When LaZnAuAg in R3m, #160 is calculated with DFT-PBEsol, the elastic constant C13 is 62.43 GPa, the elastic constant C33 is 78.74 GPa, the elastic constant C44 is 26.30 GPa, the Drude plasma energy (mean over directions) is 4.885 eV, the Drude plasma energy (in the basal plane) is 5.574 eV and the Drude plasma energy (along c) is 3.077 eV.

When Li3WO3F3 in R3, #146 is calculated with DFT-PBEsol, the elastic constant C13 is 32.21 GPa, the elastic constant C33 is 125.7 GPa, the elastic constant C44 is 27.60 GPa, the Poisson's ratio (Hill average) is 0.270, the longitudinal speed of sound in a polycrystal is 4.693 km/s and the transverse speed of sound in a polycrystal is 2.635 km/s.